Computed values

| formula | system | method | remark | thermochemical threshold at 0 K [eV] |
|---|---|---|---|---|
| the gas-phase dissociative electron attachment e⁻ + CF2=C=CF2 → C3F3⁻ + F | parent molecule: tetrafluoroallene | CCSD(T)//ωB97X-D3(BJ) | not checked against measurements | 2.93 |
| the gas-phase ion-pair formation e⁻ + BH2(OSiMe3) → BH(OSiMe3)⁺ + H⁻ + e⁻ | - | r2SCAN-D4//ωB97X-D3(BJ) | not checked against measurements | 9.24 |
| gas-phase ion-pair formation e⁻ + SeMe(SiH3) → Se(SiH3)⁻ + CH3⁺ + e⁻ | - | CCSD(T)//ωB97X-D3(BJ) | not checked against measurements | 9.77 |
| gas-phase reaction e + AgBr → Br⁺ + Ag + 2e | - | r2SCAN-D4//ωB97X-D3(BJ) | not checked against measurements; includes a large, rough spin-orbit shift | 14.65 |
| dissociative electron ionisation of an isolated AsS molecule into As⁺, neutral S and 2 outgoing electrons | - | B2GP-PLYP-D3(BJ)//ωB97X-D3(BJ) | not checked against measurements; an atom's spin-orbit lowering may be too small | 13.60 |
| gas-phase dissociative electron attachment e⁻ + RhCp(C2H4)2 → Rh(C2H4)2⁻ + Cp | - | B2GP-PLYP-D3(BJ)//ωB97X-D3(BJ) | not checked against measurements | 2.52 |
| reaction Pt(CO)$_2$(PH$_3$)(g) + e⁻ → Pt(CO)(PH$_3$)⁻(g) + CO⁺(g) + e⁻ | - | r2SCAN-D4//ωB97X-D3(BJ) | not checked against measurements | 14.76 |
| the gas-phase dissociative electron attachment e⁻ + ZnCpCl → ZnCl + Cp⁻ | - | B2GP-PLYP-D3(BJ)//ωB97X-D3(BJ) | not checked against measurements | 1.09 |
| gas-phase ion-pair formation e⁻ + TaCl3(NMe2) → TaCl2(NMe2)⁺ + Cl⁻ + e⁻ | - | r2SCAN-D4//ωB97X-D3(BJ) | not checked against measurements | 7.46 |
| gas-phase dissociative ionization e⁻ + Sb(SiMe3)3 → Sb(SiMe3)2⁺ + SiMe3 + 2 e⁻ | - | B2GP-PLYP-D3(BJ)//ωB97X-D3(BJ) | not checked against measurements; a ground state's spin is unsure | 9.93 |
| the gas-phase dissociative ionization e⁻ + Ir(acac)(C4H6) → Ir(C4H6)⁺ + acac + 2 e⁻ | acac: acetylacetonato, ligand: butadiene | r2SCAN-D4//ωB97X-D3(BJ) | not checked against measurements | 11.57 |
| gas-phase reaction e + SiH$_2$FBr → SiH$_2$F + Br⁺ + 2e | - | ωB97M-V//ωB97X-D3(BJ) | not checked against measurements | 15.83 |
| dissociative electron attachment to gas-phase Ni(O)H yielding NiO⁻ + H | - | PBE0-D3(BJ)//ωB97X-D3(BJ) | not checked against measurements; a ground state's spin is unsure | 0.63 |
| gas-phase dissociative electron attachment e⁻ + PH2(tBu) → PH(tBu) + H⁻ | - | PBE0-D3(BJ)//ωB97X-D3(BJ) | not checked against measurements | 2.73 |
| dissociative electron attachment to gas-phase SnH$_3$F yielding SnH$_2$F⁻ + H | - | B2GP-PLYP-D3(BJ)//ωB97X-D3(BJ) | not checked against measurements | 0.78 |
| gas-phase dissociative electron attachment e⁻ + ZnMe(OiPr) → Zn(OiPr)⁻ + CH3 | - | CCSD(T)//ωB97X-D3(BJ) | not checked against measurements | 1.55 |
| the gas-phase ion-pair formation e⁻ + HfMe3 → HfMe2⁺ + CH3⁻ + e⁻ | - | B2GP-PLYP-D3(BJ)//ωB97X-D3(BJ) | not checked against measurements | 9.43 |
| gas-phase dissociative ionization e⁻ + NiCl2(SMe2) → NiCl2⁺ + Me2S + 2 e⁻ | - | PBE0-D3(BJ)//ωB97X-D3(BJ) | not checked against measurements; a ground state's spin is unsure | 12.42 |
| gas-phase dissociative electron attachment e⁻ + YEtCl2 → YEtCl + Cl⁻ | - | B2GP-PLYP-D3(BJ)//ωB97X-D3(BJ) | not checked against measurements | 1.97 |
| gas-phase reaction e + WO(NH$_2$)$_2$ → W(NH$_2$)$_2$ + O⁺ + 2e | - | r2SCAN-D4//ωB97X-D3(BJ) | not checked against measurements; a ground state's spin is unsure | 21.79 |
| gas-phase ion-pair formation e⁻ + VMe3 → VMe2⁺ (rearranged) + CH3⁻ + e⁻ | - | ωB97M-V//ωB97X-D3(BJ) | not checked against measurements | 8.69 |
| gas-phase reaction e + TiCl$_2$Br → TiClBr + Cl⁺ + 2e | - | ωB97M-V//ωB97X-D3(BJ) | not checked against measurements | 17.34 |
| reaction (SiF$_3$)$_2$O(g) + e⁻ → SiF$_3$O⁻(g) + SiF$_3$⁺(g) + e⁻ | parent molecule: hexafluorodisiloxane | CCSD(T)//ωB97X-D3(BJ) | not checked against measurements | 11.14 |
| gas-phase dissociative electron attachment e⁻ + Co(CO)2(NO)(CNMe) → Co(CO)2(NO)⁻ + CNMe | CNMe: methyl isocyanide | B2GP-PLYP-D3(BJ)//ωB97X-D3(BJ) | not checked against measurements | 0.14 |
| electron-attachment-induced cleavage of vapor-phase SiH$_2$(OH$_2$) into neutral SiH(OH$_2$) and the atomic hydrogen anion | - | r2SCAN-D4//ωB97X-D3(BJ) | not checked against measurements | 2.47 |
| electron-induced dipolar dissociation of gaseous SiHF$_2$I into I⁻ and SiHF$_2$⁺ | - | B2GP-PLYP-D3(BJ)//ωB97X-D3(BJ) | not checked against measurements | 8.75 |
| gas-phase dissociative electron attachment e⁻ + BMe3(NCMe) → BMe2(NCMe)⁻ + CH3 | NCMe: acetonitrile | CCSD(T)//ωB97X-D3(BJ) | not checked against measurements | 1.86 |
| gas-phase ion-pair formation e⁻ + TaCpCl4 → TaCl4⁺ + Cp⁻ + e⁻ | - | ωB97M-V//ωB97X-D3(BJ) | not checked against measurements | 8.35 |
| gas-phase dissociative ionization e⁻ + VO(OiPr)3 → V(OiPr)3 + O⁺ + 2 e⁻ | - | B2GP-PLYP-D3(BJ)//ωB97X-D3(BJ) | not checked against measurements | 20.70 |
| electron-attachment-induced cleavage of vapor-phase IrH$_2$Cl into neutral IrH$_2$ and the atomic chlorine anion | - | r2SCAN-D4//ωB97X-D3(BJ) | not checked against measurements | -0.03 |
| the gas-phase dissociative ionization e⁻ + BH(NH2)2 → B(NH2)2⁺ + H + 2 e⁻ | - | ωB97M-V//ωB97X-D3(BJ) | not checked against measurements | 10.27 |
| Ru(CO)$_2$⁻ + PF$_3$ channel of dissociative attachment to Ru(CO)$_2$(PF$_3$) in the gas phase | - | B2GP-PLYP-D3(BJ)//ωB97X-D3(BJ) | not checked against measurements | 0.32 |